Crystal & Symmetry & Case & Method & Result \\
\hline
CaAuAs & P$\bar{6}$m2, No. 187 & +4.5% uniaxial strain along [1-100], other dimensions held & PET-MAD-S 1.6 (machine-learned potential) & E$_{strained}$ − E$_{unstrained}$ 16.46 meV per atom; uniaxial stress (tension positive) 5.102 GPa \\
Ba5P4 & Cmce & -1.5% biaxial strain in the (001) plane & DFT-PBEsol & E$_{strained}$ − E$_{unstrained}$ 3.606 meV per atom; average in-plane stress (tensile positive) -1.255 GPa \\
ordered In$_{0.5}$Al$_{0.5}$Sb & P$\bar{4}$m2, No. 115 & +0.8% biaxial strain in the (001) plane & PET-MAD-S 1.6+D3(BJ) (machine-learned potential) & E$_{strained}$ − E$_{unstrained}$ 0.816 meV per atom; average in-plane stress (tensile positive) 0.518 GPa \\
rhombohedral KNbO$_3$ & R3m, No. 160 & +2% biaxial strain in the (11-20) plane & DFT-PBEsol & E$_{strained}$ − E$_{unstrained}$ 7.444 meV per atom; average in-plane stress (tensile positive) 4.429 GPa \\
Pb$_2$TiNbO$_6$ & P4/mmm, No. 123 & +1% biaxial strain in the (001) plane & CHGNet 0.3.0 (machine-learned potential) & E$_{strained}$ − E$_{unstrained}$ 2.402 meV per atom; average in-plane stress (tensile positive) 2.682 GPa \\
L10 FePt & P4/mmm & +1% uniaxial strain along [100] & MEAM (force field) & E$_{strained}$ − E$_{unstrained}$ 0.691 meV per atom; uniaxial stress (tension positive) 1.623 GPa \\
In$_3$Al$_2$P$_2$Sb$_3$ & R3m, No. 160 & +3% biaxial strain in the (0001) plane & GAM & E$_{strained}$ − E$_{unstrained}$ 15.44 meV per atom; average in-plane stress (tensile positive) 2.614 GPa \\
Ti$_6$SeO$_5$ & P$\bar{6}$2m, No. 189 & +2% biaxial strain in the (10-10) plane & DFT-PBEsol & E$_{strained}$ − E$_{unstrained}$ 11.29 meV per atom; average in-plane stress (tensile positive) 8.320 GPa \\